Calculated properties

Crystal, Case, Method, Remark, Result
α-cristobalite SiO2(101) with a single-silanol surface concentration of 4.9 × 10¹⁴ cm⁻², "reaction O-SiH2I* + O → O-SiHI* + OH (hydrogen abstraction by a radical; following O-H* + SiH2I2 → O-SiH2I* + HI; the grafted Si is bonded to one O of the surface), periodic cell with a 1.63 nm² cross section", r2SCAN+rVV10, not checked against measurements; a spin crossing wasn't calculated; a structure isn't fully relaxed; no saddle was found, "overall barrier (largest rise from any state to a later one, desorption included) 0.44 eV"
Cl migration at Ru(0001) (toward the bulk), "1.7 Cl/nm², surface → subsurface (2.15–4.3 Å), most stable sites", rev-vdW-DF2, not checked against measurements; the saddle leads to a state with a displaced host atom, overall barrier (without zero-point energy) 9.11 eV
beta-ZrF4 (-111), "ligand transfer F* + AlCl(CH3)2 → CH3* + AlFCl(CH3), which hands CH3 to a top Zr atom (originally bonded to 6 F), lateral cell area of 1.80 nm²", rev-vdW-DF2//r2SCAN+rVV10, r2SCAN+rVV10 missed its lab check on barriers; a higher saddle may lie on the way; a lower path may exist; a more strongly bound state lies off this path; the barrier may be largely the molecule's release from another site, "overall barrier (largest rise from any state to a later one, desorption included) 1.56 eV"
outward diffusion of C at the Si/Ti-terminated TiSi(210) surface, "axes b < c < a, 1.0 C atoms/nm², from its most stable site up to 2.15 Å deep to that on the surface", RPBE on rescaled rev-vdW-DF2 geometries, not checked against measurements; a host atom moved far off its site, overall barrier (without zero-point energy) 0.72 eV
inward fluorine diffusion at PtSi(011) (Si-terminated), "lattice setting b < a < c, most weakly held atom of the F overlayer at 5.1 × 10¹⁴ atoms/cm² (4 per cell), the remaining atoms left on the surface, initial state the most stable surface site, final state the most stable site at depth ≤ 2.37 Å", RPBE on rescaled rev-vdW-DF2 geometries, not checked against measurements; the saddle leads to a state with a displaced host atom, overall barrier (without zero-point energy) 4.63 eV
F diffusing outward at the Si/Ti-terminated (131) surface of TiSi2 in the C54 structure, "axes a < b < c, the most weakly bound atom of an adsorbed layer of 5.4 F atoms/nm² (4 per cell), with the others left on the surface, from its most stable site up to 2.15 Å deep to that on the surface", r2SCAN+rVV10 on rescaled rev-vdW-DF2 geometries, not checked against measurements; the saddle leads to a state with a displaced host atom, overall barrier (without zero-point energy) 0.20 eV
Mo(110) bearing 0.9 terrace I per nm², "etch step *MoI + *I → MoI2(g) (the Mo is an adatom, and takes I from the terrace), lateral cell area of 1.12 nm²", RPBE//r2SCAN+rVV10, not checked against measurements; a higher saddle may lie on the way; the open-shell product is less sure, "overall barrier (largest rise from any state to a later one, desorption included) 5.21 eV"
H migration at Ti(0001) (toward the bulk), "1.9 H atoms/nm², from the lowest-energy site within 2.15 Å below the surface to the lowest-energy site at a depth of 2.15–4.3 Å", BEEF-vdW on rescaled rev-vdW-DF2 geometries, "the same calculation in rev-vdW-DF2 missed its lab check; magnetic, but relaxed without spin", overall barrier (without zero-point energy) 0.46 eV
inward diffusion of C on ferromagnetic Co (0001), "2.1 carbon atoms nm⁻², surface to subsurface (depth ≤ 2.15 Å), most stable site in each region", BEEF-vdW on rescaled rev-vdW-DF2 geometries, the same calculation in rev-vdW-DF2 missed its lab check, overall barrier (without zero-point energy) 1.12 eV
otherwise H-terminated diamond (110) surface, "reaction H(g) + Cl* → HCl(g) (abstraction by a radical) at a surface C atom, neighbouring C site occupied by H, cell area 1.07 nm²", RPBE//r2SCAN+rVV10, r2SCAN+rVV10 missed its lab check on barriers; no saddle was found, "overall barrier (largest rise from any state to a later one, desorption included) 0.00 eV"
LiF(100), "ligand transfer F* + BF2Cl → Cl* + BF3, which hands Cl to a top Li atom (originally bonded to 5 F), 1.18 nm² cell", ωB97M-V//r2SCAN+rVV10, r2SCAN+rVV10 missed its lab check on barriers; a lower path may exist; the product has a lower form; the saddle may be that of another motion, "overall barrier (largest rise from any state to a later one, desorption included) 2.21 eV"
"fluorinated wurtzite ZnO(10-10), with 11.9 F per nm²", "ligand transfer F* + BCl3 → Cl* + BFCl2, which hands Cl to a top Zn atom (originally bonded to 4 F and 1 O; already with 1 Cl in place of as many F), 1.34 nm² cell", HSE06-D3(BJ)//r2SCAN+rVV10, "r2SCAN+rVV10 missed its lab check on barriers; a barrierless path may exist; a more strongly bound state lies off this path; the saddle covers only part of the step; the surface is metastable, as it has a lower form", "overall barrier (largest rise from any state to a later one, desorption included) 0.38 eV"
outward diffusion of Cl at the Rh(110) surface, "1.6 Cl atoms/nm², from its most stable site 2.15 to 4.3 Å deep to that on the surface", r2SCAN+rVV10 on rescaled rev-vdW-DF2 geometries, "not checked against measurements; metastable, as a structure with a displaced host atom lies over 1 eV lower; a lower route may have been missed", overall barrier (without zero-point energy) 0.27 eV
outward hopping of B atoms at the RuAl(110) surface with Al/Ru termination, "1.3 B/nm², most stable site at 2.15–4.3 Å depth → most stable site at depth ≤ 2.15 Å", RPBE on rescaled rev-vdW-DF2 geometries, not checked against measurements, overall barrier (without zero-point energy) 0.94 eV
amorphous GaF3 (a-GaF3), "ligand transfer F* + SiCl2(CH3)2 → Cl* + SiFCl(CH3)2, which hands Cl to a top Ga atom (originally bonded to 5 F), lateral cell area of 1.39 nm²", r2SCAN+rVV10, this method missed its lab check on barriers; a more strongly bound state lies off this path; one site of one small amorphous model, "overall barrier (largest rise from any state to a later one, desorption included) 0.41 eV"
"β-Si3N4 (0001) surface with NH2 and NH densities of 6.0 and 6.0 nm⁻², respectively", "reaction N-H* + Ni(acac)2 → N-Ni(acac)* + Hacac (first ligand exchange), 1.50 nm² slab cell", RPBE//r2SCAN+rVV10, "r2SCAN+rVV10 missed its lab check on barriers; a spin crossing wasn't calculated; the path ends above the lowest product, and the step's own rise may be far lower", "overall barrier (largest rise from any state to a later one, desorption included) 2.41 eV"
clean (110) facet of GaAs, "etch step *Ga + *AsH2 + HCl(g) → *Ga-Cl + AsH3(g) (HCl turning AsH2 into AsH3; once the site has reacted with 2 HCl), periodic slab with a lateral area of 1.35 nm²", rev-vdW-DF2//r2SCAN+rVV10, not checked against measurements; a better way to the gas may need less; a lower path may exist, "overall barrier (largest rise from any state to a later one, desorption included) 0.93 eV"
ScF3(100) at its fivefold site, "ligand transfer F* + SiCl4 → Cl* + SiFCl3, which hands Cl to a top Sc atom (originally bonded to 5 F), 1.62 nm² cell", HSE06-D3(BJ)//r2SCAN+rVV10, r2SCAN+rVV10 missed its lab check on barriers; a more strongly bound state lies off this path, "overall barrier (largest rise from any state to a later one, desorption included) 0.39 eV"
inward oxygen diffusion at ScSi(010) (Sc-terminated), "axes c < a < b, the most weakly bound atom of an adsorbed layer of 5.2 O atoms/nm² (3 per cell), with the others left on the surface, from its most stable site up to 2.15 Å deep to that 2.15 to 4.3 Å deep", BEEF-vdW on rescaled rev-vdW-DF2 geometries, not checked against measurements; the saddle leads to a state with a displaced host atom, overall barrier (without zero-point energy) 0.86 eV
inward fluorine diffusion at NiSi2(111) (Si-terminated), "adsorbed fluorine at 5.9 atoms per nm² (3 per cell), only the most loosely bound atom leaving the adlayer, from its most favorable surface site to its most favorable site at most 2.58 Å below the surface", rev-vdW-DF2, "not checked against measurements; a whole plane shifted sideways, so it may depend on the slab's size; the saddle leads to a state with another adatom moved", overall barrier (without zero-point energy) 3.86 eV; zero-point correction to the barrier 0 eV; rate prefactor (300 °C) 6e+11 s⁻¹
bare rutile TiO2(110), "etch step *OH + *OH → *O + H2O(g) (H2O forming from OH and a neighbouring OH; once the site has reacted with 2 HCl), 1.15 nm² cell", r2SCAN+rVV10, not checked against measurements; a better way to the gas may need less; sensitive to the slab's thickness; the initial surface may have a lower form, "overall barrier (largest rise from any state to a later one, desorption included) 2.28 eV"
"hydroxylated monoclinic ZrO2(-111), with 4.5 bridging OH per nm²", "reaction O-H* + (O)2Zr(NMe2)2* → (O)3Zr(NMe2)* + HNMe2 (later ligand exchange; following O-H* + Zr(NMe2)4 → O-Zr(NMe2)3* + HNMe2 and then O-H* + O-Zr(NMe2)3* → (O)2Zr(NMe2)2* + HNMe2; the grafted Zr is bonded to four O of the surface), 1.33 nm² cell", ωB97M-V//r2SCAN+rVV10, "r2SCAN+rVV10 missed its lab check on barriers; may be largely strain; the path ends above the lowest product, and the step's own rise may be far lower", "overall barrier (largest rise from any state to a later one, desorption included) 1.90 eV"
a-InGaZnO4 with 6.9 OH/nm², "etch step *Zn + *OH + HF(g) + NH3(g) → *Zn-F + H2O(g) + NH3(g) (HF turning OH into H2O, with NH3 as the proton's relay, with its F going to Zn), lateral cell area of 1.16 nm²", HSE06-D3(BJ)//r2SCAN+rVV10, "not checked against measurements; a better way to the gas may need less; a higher saddle may lie on the way; one patch of a glass that a learned potential made; the saddle covers only a later part of the step; the surface is metastable, as it has a lower form", "overall barrier (largest rise from any state to a later one, desorption included) 1.99 eV"
outward diffusion of F at the N-terminated ε-TaN(10-11) surface, "the most weakly bound atom of an adsorbed layer of 4.8 F atoms/nm² (4 per cell), with the others left on the surface, from its most stable site 2.15 to 4.3 Å deep to that up to 2.15 Å deep", r2SCAN+rVV10 on rescaled rev-vdW-DF2 geometries, not checked against measurements; the saddle leads to a state with a displaced host atom, overall barrier (without zero-point energy) 1.39 eV